formula & symmetry & system & method & result & experiment \\
\hline
GeTe7S16 & R-3m & - & HSE06+D3 & theoretical density 4.48 g/cc; energy relative to competing phases 150 meV per atom & - \\
LaMnCuP$_{2}$(116) surface & I$\bar{4}$m2 & - & r²SCAN & specific surface energy 0.95 J m⁻² & - \\
Th$_{5}$Pd$_{2}$ & C2/c & - & LDA & calculated band gap 0.00 eV & - \\
Ir$_{3}$Al & Imm2 & - & r²SCAN & mean atomic volume 14.0 A^3/atom & - \\
Sr8Bi5I & I-4 & neutral Sr vacancy, Sr-rich & r²SCAN & E$_{f}$ 2.93 eV & - \\
TiSCl(012) surface & Pmmn & - & r2SCAN+rVV10 & vacuum work function 5.27 eV & - \\
Ba$_{9}$Y$_{2}$Si$_{6}$O$_{24}$ & R$\bar{3}$ & - & r2SCAN+rVV10 & net spin moment 0.00 μ_B/atom & - \\
Zr$_{26}$RuO$_{54}$ & Fm$\bar{3}$m & - & r²SCAN & net spin moment 0.00 μ_B/atom & - \\
K$_{3}$BrCl$_{2}$ & P$\bar{3}$m1 & - & r²SCAN & shear modulus μ 10 GPa; Young modulus 25 GPa & - \\
NbMo$_{5}$ & Cmmm & - & r²SCAN & mean atomic volume 16.0 A^3/atom & - \\
Pd$_{4}$Se & P$\bar{4}$2$_{1}$c & - & r²SCAN & theoretical density 10.60 g/cc; energy relative to competing phases -8 meV per atom; energy of cohesion 3.96 eV per atom; total density of states (TDOS) at E$_{F}$ 0.45 per eV per atom & density 10.74 g/cm³ (pycnometry) \\
rhombohedral potassium niobate & R3m & - & the study of doping limits (r2SCAN, against HSE06's band edges) & p-type dopability limit above the valence band edge 1.13 eV; n-type doping limit below the CBM -0.94 eV & - \\
aluminum telluride & Cc & - & the study of doping limits (r2SCAN, against HSE06's band edges) & n-type doping limit below the CBM 0.49 eV; p-type dopability limit above the valence band edge -0.17 eV; larger of the n-type and p-type doping limits 0.49 eV & - \\
Mn2Ni & Immm & - & r2SCAN+rVV10 & maximum local magnetic moment 3.68 Bohr magnetons; magnetic polarization J 0.00 T; spin polarization ratio at the Fermi energy (absolute value) 0.00 %; energetic preference for ferromagnetism over the lowest-lying alternative ordering -142 meV per magnetic atom & - \\
CaNi$_{5}$Sb$_{3}$ & Cmcm & - & r²SCAN & theoretical density 7.45 g/cc; energy relative to competing phases 29 meV per atom; energy of cohesion 4.00 eV per atom; total density of states (TDOS) at E$_{F}$ 0.51 per eV per atom & - \\
Ta4ZnB & P4/nbm & - & r²SCAN & mean atomic volume 15.0 A^3/atom & - \\
ordered Mg$_{0.8}$Zn$_{0.2}$Se & P2$_{1}$ & - & r²SCAN & calculated smallest direct gap 3.07 eV & - \\
Ag2CuSnS4 & I-42m & - & r2SCAN+rVV10 & formation enthalpy -0.29 eV per atom & - \\
CaCu$_{4}$Al$_{2}$ & I4/mmm & - & r²SCAN & net spin moment 0.00 μ_B/atom & - \\
Sc$_{5}$Rh$_{2}$Ga$_{4}$ & Pbam & - & r²SCAN & mean atomic volume 18.1 A^3/atom & - \\
Y$_{31}$RuAg$_{32}$ & Im$\bar{3}$m & - & r²SCAN & bulk modulus B 71 GPa & - \\
RhCu$_{2}$ & P$\bar{3}$m1 & - & vdW-DF-cx & mean atomic volume 12.4 A^3/atom & - \\
BaZnBe$_{2}$O$_{4}$ & P$\bar{6}$2c & - & r²SCAN & formation enthalpy -2.58 eV per atom & - \\
Bi2O2(SO4) & C2/c & interstitial H & the study of a defect (r2SCAN, against HSE06's band edges) & defect formation energy (DFE) with E$_{F}$ at the center of the band gap, under defect-favoring growth conditions 0.64 eV & - \\
Hf$_{4}$BN$_{3}$ & Pm$\bar{3}$m & - & r²SCAN & formation enthalpy -1.67 eV per atom & - \\
Ni$_{3}$Pt$_{4}$Ga & I4/mmm & - & LDA & average vacancy-set energy 1.28 eV & - \\
ordered Mg$_{0.25}$Zn$_{0.75}$Se & P$\bar{4}$3m & - & r²SCAN & bulk modulus B 61 GPa & - \\
titanium aluminum carbide 312 MAX phase & - & isolated Y solute atom & GGA-PBEsol & E$_{sol}$(Y) 0.65 eV; enthalpy of dissolution per Y atom at saturation 0.93 eV; Y-induced volume change per dopant atom 10.2 Å^3 & - \\
SrIn & Fdd2 & - & r²SCAN & mean atomic volume 34.4 A^3/atom & - \\
Ag$_{18}$RhN$_{6}$Se$_{5}$O$_{18}$ & P1 & - & r²SCAN & mean atomic volume 14.8 A^3/atom & - \\
In$_{24}$RhAs$_{7}$Se$_{48}$ & P1 & - & r2SCAN+rVV10 & net spin moment 0.00 μ_B/atom & - \\
Ti$_{7}$VS$_{24}$ & Cm & - & r2SCAN+rVV10 & mean atomic volume 18.5 A^3/atom & - \\